Compound; Space group; Case; Functional; Remark; Result
wurtzite BeO; P63mc; fluorine on the oxygen site adjacent to boron on the beryllium site; DFT-HSE06; B_Be–F_O can rearrange into a lower defect; "(-2/-1) level relative to the valence band maximum 7.71 eV; (-2/-1) level's depth below the conduction band minimum 1.87 eV"
In2Ti2O7; C2/m; titanium antisite on the indium site; r2SCAN with HSE06 band edges; further charges may be stable; "number of unpaired electrons in the +1 charge state 0.00; number of unpaired electrons in the 0 charge state 1"